Simulation summary

According to rev-vdW-DF2, the reaction AlF2I* → AlF2* + I* on Al-terminated NiAl(100) has a Al-I distance in the transition state (breaking bond) of 3.41 Å, a magnitude of the transition state's imaginary frequency (rigid slab) of 75 cm-1, a net Bader charge on the adsorbate in the transition state of -1.49 e and a zero-point correction to the forward barrier of -0.01 eV.